compound; space group; system; method; remark; result
monoclinic HfO2; -; nickel on the hafnium site (NiHf), net spin 1 μB at charge -1 and 2 μB at charge -2; hybrid DFT (HSE06); "the spin is unsure; such values missed their lab check"; "relaxation energy in charge state -1, from the equilibrium geometry of charge state -2 1.06 eV; dimensionless Huang–Rhys coupling constant S for the defect relaxing in charge state -1 from its charge -2 geometry 22; effective phonon frequency ħΩ for charge state -1 in the -1/-2 configuration coordinate diagram 42 meV; relaxation energy in charge state -2, from the equilibrium geometry of charge state -1 1.27 eV; dimensionless Huang–Rhys coupling constant S for the defect relaxing in charge state -2 from its charge -1 geometry 30; effective phonon frequency ħΩ for charge state -2 in the -1/-2 configuration coordinate diagram 38 meV"
beta-Si3N4; P63/m; interstitial hydrogen atom (H(i)), net spin 0 μB at charge +1 and 1 μB at charge 0, in a metastable form at charge +1; DFT (r2SCAN); "a lower electronic state was found; one charge is never the lowest (negative U); from an extrapolated curve; such values missed their lab check"; relaxation energy in charge state 0, from the equilibrium geometry of charge state +1 2.53 eV
3C-SiC; F-43m; Ni on Si's site, net spin 0 μB at charge +2 and 1 μB at charge +1; DD-r2SCAN; such values missed their lab check; "relaxation energy in charge state +2, from the equilibrium geometry of charge state +1 0.24 eV; dimensionless Huang–Rhys coupling constant S for the defect relaxing in charge state +2 from its charge +1 geometry 3.8; effective phonon frequency ħΩ for charge state +2 in the +2/+1 configuration coordinate diagram 52 meV; relaxation energy in charge state +1, from the equilibrium geometry of charge state +2 0.26 eV; dimensionless Huang–Rhys coupling constant S for the defect relaxing in charge state +1 from its charge +2 geometry 3.9; effective phonon frequency ħΩ for charge state +1 in the +2/+1 configuration coordinate diagram 56 meV"
diamond cubic Si; -; substitutional silver impurity (AgSi), net spin 1 μB at charge 0 and 2 μB at charge -1; DD-r2SCAN; "the spin is unsure; such values missed their lab check"; "relaxation energy in charge state 0, from the equilibrium geometry of charge state -1 0.08 eV; dimensionless Huang–Rhys coupling constant S for the defect relaxing in charge state 0 from its charge -1 geometry 4.8; effective phonon frequency ħΩ for charge state 0 in the 0/-1 configuration coordinate diagram 16 meV; relaxation energy in charge state -1, from the equilibrium geometry of charge state 0 0.12 eV; dimensionless Huang–Rhys coupling constant S for the defect relaxing in charge state -1 from its charge 0 geometry 6.0; effective phonon frequency ħΩ for charge state -1 in the 0/-1 configuration coordinate diagram 19 meV"
α-quartz SiO2; P3221; interstitial Na, net spin 0 μB at charge +1 and 1 μB at charge 0; DFT (r2SCAN); "one charge is never the lowest (negative U); such values missed their lab check"; relaxation energy in charge state +1, from the equilibrium geometry of charge state 0 3.28 eV
hexagonal GaN; -; interstitial tungsten atom (W(i)), net spin 0 μB at charge +4 and 1 μB at charge +3, in a metastable form at charge +3; HISS; such values missed their lab check; "relaxation energy in charge state +4, from the equilibrium geometry of charge state +3 0.99 eV; dimensionless Huang–Rhys coupling constant S for the defect relaxing in charge state +4 from its charge +3 geometry 34; effective phonon frequency ħΩ for charge state +4 in the +4/+3 configuration coordinate diagram 26 meV; relaxation energy in charge state +3, from the equilibrium geometry of charge state +4 1.05 eV; dimensionless Huang–Rhys coupling constant S for the defect relaxing in charge state +3 from its charge +4 geometry 36; effective phonon frequency ħΩ for charge state +3 in the +4/+3 configuration coordinate diagram 26 meV"
InGaZnO4; P2/m; oxygen–gallium divacancy (VO–VGa), with its cations ordered, on the O site with 2 Ga + 2 Zn neighbours at a mean 2.03 Å, net spin 1 μB at charge +2 and 2 μB at charge +1, in a metastable form at charge +1; DFT (r2SCAN); "one charge is never the lowest (negative U); a lower electronic state was found; one charge would lose its carrier to a band; such values missed their lab check"; "relaxation energy in charge state +2, from the equilibrium geometry of charge state +1 1.13 eV; dimensionless Huang–Rhys coupling constant S for the defect relaxing in charge state +2 from its charge +1 geometry 44; effective phonon frequency ħΩ for charge state +2 in the +2/+1 configuration coordinate diagram 22 meV; effective phonon frequency ħΩ for charge state +1 in the +2/+1 configuration coordinate diagram 16 meV; PL FWHM (0 K, hole capture, initial charge +1) 0.48 eV"